First-principles data

InAl3P4 (I-42m) | r2SCAN | heat of formation -0.65 eV/atom
BaSr11Fe8O24 (Cm) | r2SCAN+U | heat of formation -2.54 eV/atom
Cs12HfSiTe2F16 (Cmmm, #65) | r2SCAN+rVV10 | heat of formation -3.00 eV/atom
TiV2O7 (C2/m, #12) | r2SCAN | heat of formation -2.69 eV/atom
MoO2 (P63/mmc) | HSE06+D3 | heat of formation -1.80 eV/atom [observed: MoO2 (monoclinic, P21/c): formation enthalpy = -587.9 kJ/mol (298 K)]
TlGa3Mo3O11 (P6_3mc, #186) | r2SCAN | heat of formation -2.00 eV/atom
MgIn2 (I4_1/amd, #141), non-spin-polarized | r2SCAN+rVV10 | heat of formation -0.09 eV/atom
MoSeCl (P-1, #2) | r2SCAN+rVV10 | heat of formation -0.94 eV/atom
CuNbSe2 (Pnnm, #58) | r2SCAN+rVV10 | heat of formation -0.72 eV/atom
Pt4Zn3Ge4 (R-3m) | r2SCAN | heat of formation -0.42 eV/atom
CuHfF7 (P2_1, #4) | r2SCAN+rVV10 | heat of formation -3.00 eV/atom
BiCuO2 (P2_1/m, #11) | r2SCAN+U | heat of formation -1.00 eV/atom
SrPd3O4 (Pm-3n, #223) | r2SCANh | heat of formation -1.31 eV/atom
Ag2CuTaS4 (P-42m, #111) | r2SCAN | heat of formation -0.64 eV/atom
TlScS2 (R-3m, #166) | r2SCAN | heat of formation -1.59 eV/atom
Hg (Fm-3m, #225), non-spin-polarized | r2SCAN+rVV10 | heat of formation 0.01 eV/atom